Calculations on Ra2GeO4 (100) (#139) (thickness t = 10.1 Å) with DFT-PBEsol yield a CBM depth below vacuum of 2.29 eV. Calculations on Rb2AgBiCl6 (100) (#87) (thickness t = 11.0 Å) with DFT (LDA) yield a CBM depth below vacuum of 4.12 eV. Calculations on NaO4I (001) (#15) (thickness t = 8.8 Å) with DFT-HSE06 yield a CBM depth below vacuum of 5.45 eV. Calculations on YScInN3 (100) (#129) (thickness t = 9.9 Å) with DFT-r2SCAN yield a CBM depth below vacuum of 3.07 eV. Calculations on NaPoSe2 (110) (#141) (thickness t = 8.4 Å) with r2SCAN+SOC yield a CBM depth below vacuum of 4.35 eV. With DFT-PBEsol, we obtain for InAlPAs (010) (#25) (thickness t = 10.2 Å) a CBM depth below vacuum of 4.43 eV. With r2SCAN-L, we obtain for CsLi2Sb (100) (#59) (thickness t = 19.1 Å) a CBM depth below vacuum of 2.15 eV. With vdW-DF3-opt2, we obtain for the (10-10) surface of NaIrS2 (P-3m1) (12.6 Å film) a CBM depth below vacuum of 4.43 eV. Calculations on SrZn2F6 (11-20) (#162) (thickness t = 5.3 Å) with DFT-HSE06 yield a CBM depth below vacuum of 2.58 eV. Calculations on the (010) surface of V2Ti2O7 (C2/m) (8.6 Å film) with DFT-HSE06 (remark: doubtful) yield a CBM depth below vacuum of 4.47 eV. With DFT-r2SCAN, we obtain for Sr3PbTe4 (110) (#123) (thickness t = 13.1 Å) a CBM depth below vacuum of 2.77 eV. With rMS-RPBEl, we obtain for CuAlSe2 (11-20) (#160) (thickness t = 11.9 Å) a CBM depth below vacuum of 4.01 eV. With r2SCAN+D3(BJ)-ATM+SOC, we obtain for a sheet of In2SeS (#186) (4-layer) a CBM depth below vacuum of 4.51 eV. Calculations on double perovskite Ca2AlTaO6 (010) (thickness t = 8.1 Å) with DFT-r2SCAN yield a CBM depth below vacuum of 2.43 eV. With HSEsol+SOC, we obtain for the (100) surface of PbSn2Te3 (Immm) (4.5 Å film) a CBM depth below vacuum of 3.76 eV. Calculations on PbSnO3 (100) (#12) (thickness t = 18.8 Å) with DFT-HSE06 yield a CBM depth below vacuum of 4.05 eV.